Computed values

At the ωB97M-V//r2SCAN+rVV10 level, H2 adsorbed on a-TiO2 (4.1 OH nm⁻²) holding the O-Ru(C5H5)(CO)2* left by the reaction of dicarbonyl(cyclopentadienyl)ethylruthenium with O-H*, which releases C2H6 (surface cell area 1.46 nm²) (remark: not checked against measurements; one patch of a glass that a learned potential made) shows an energy of molecular adsorption, with negative values meaning bound of -0.11 eV.
According to r2SCAN+rVV10, tricarbonyl(trimethylenemethane)ruthenium adsorbed on a full inhibitor layer of thiophene (bound by thiophene → C4H3S* + ½ H2; 4.7 per nm²), less one molecule per cell, on bare Cu(111) (1.48 nm² cell) (remark: the inhibitors move aside, over an unknown barrier) has a d_min(H_molecule–C_inhibitor) of 2.44 Å, a precursor Ru height above the top non-hydrogen atom of the undisturbed layer of 1.9 Å and a net Bader charge on the adsorbed molecule of -0.04 e.
According to transition-state theory on ωB97M-V//r2SCAN+rVV10, the reaction O-[C3H9Si]* + TiBr4 → O-TiBr3* + [C3H9Si]Br at a full inhibitor layer of (dimethylamino)trimethylsilane (bound by SiMe3(NMe2) + H* → SiC3H9* + C2H7N; 2.8 per nm²) on amorphous SiO2 surface with an OH density of 4.1 nm⁻² (lateral cell area 1.45 nm², under 10 Pa of gas) (remark: not checked against measurements; one patch of a glass that a learned potential made; the slab has a lower form; with estimated vibrations) has an Arrhenius activation energy of the reaction from the adsorbed state at 400 °C of 1.79 eV, a lg(k/s⁻¹) for the reaction starting from the adsorbed state, 400 °C of -1.3, a log10 of the backward rate constant (s⁻¹) at 400 °C of 0.7 and a decadic logarithm of the reaction probability per incident molecule at 400 °C of -15.0.
At the rev-vdW-DF2//r2SCAN+rVV10 level, the reaction MoCl5 → MoCl4* + Cl* at a full inhibitor layer of (dimethylamino)dimethyl(3,3,3-trifluoropropyl)silane (bound by SiMe2(C2H4CF3)(NMe2) → SiC7H15NF3* + ½ H2; 2.0 per nm²), less one molecule per cell, on bare Mo(110) (1.54 nm² cell) (remark: not checked against measurements; other bonds change too) shows an energy of the adsorbed products relative to the separated reactants of -7.12 eV.
At the r2SCAN+rVV10 level, the reaction C3H4F3S* → C3H3F3 + S* + H* at a full inhibitor layer of CF3C2H4SH (bound by CF3C2H4SH + OH* → C3H4SF3* + H2O; 3.3 per nm²) on amorphous HfO2 surface with an OH density of 6.7 nm⁻² (surface cell area 1.19 nm²) (remark: one patch of a glass that a learned potential made) shows a d_TS(H–O) of the bond formed in the reaction of 1.05 Å, a d_TS(S–C) of the bond cleaved in the reaction of 2.26 Å, a d_TS(C–H) of the bond cleaved in the reaction of 1.67 Å and a lower bound on the saddle-point imaginary frequency of 286 1/cm.
At the transition-state theory on HSE06-D3(BJ)//r2SCAN+rVV10 level, the reaction O-H* + Ru(dmbd)(CO)3 → O-Ru(CO)3(dmbd·H)* (Ru(dmbd)(CO)3 = tricarbonyl(2,3-dimethylbutadiene)ruthenium) on Si(100)-(2×1), with one OH and one H on each dimer, and every OH on the same side of the row (1.18 nm² cell, gas at 10 Pa) (remark: r2SCAN+rVV10 missed its lab check on sticking probabilities; the saddle may be that of another motion) shows an Arrhenius activation energy of the reaction from the adsorbed state at 250 °C of 1.33 eV, a lg(k/s⁻¹) for the reaction starting from the adsorbed state, 250 °C of -0.3, a log10 of the backward rate constant (s⁻¹) at 250 °C of 4.4 and a log10 of forward reaction events per site per second at 250 °C, disregarding the reverse reaction of -8.2.
According to transition-state theory on r2SCAN+rVV10, the reaction HfCp(NMe2)3 → C11H22HfN3* + H* (by C-H scission; HfCp(NMe2)3 = (cyclopentadienyl)tris(dimethylamido)hafnium) at a full inhibitor layer of 1-octanethiol (bound by OctSH → C8H17S* + ½ H2; 6.1 per nm²), less one molecule per cell, on bare W(110) (1.48 nm² cell, gas at 10 Pa) (remark: not checked against measurements; from a constrained structure, not a true saddle; with estimated vibrations) has an Arrhenius activation energy of the reaction from the adsorbed state at 250 °C of 4.61 eV, a log10 of the pre-exponential factor for the reaction from the adsorbed state in s⁻¹ at 250 °C of 8.2, a lg(k/s⁻¹) for the reaction starting from the adsorbed state, 250 °C of -36.2 and a decadic logarithm of the reaction probability per incident molecule at 250 °C of -50.6.
According to rev-vdW-DF2//r2SCAN+rVV10, the reaction [C4H9S]* + Si2Cl6 → Cl* + [C4H9S]Si(SiCl3)Cl2 at a full inhibitor layer of butanethiol (bound by BuSH → C4H9S* + ½ H2; 5.6 per nm²) on clean TiN(100) surface (surface cell area 1.78 nm²) (remark: not checked against measurements; the reference layer relaxed to a lower form; the top may be a constrained point on the way into the layer) has an E_TS − E(separated reactants) of 3.26 eV.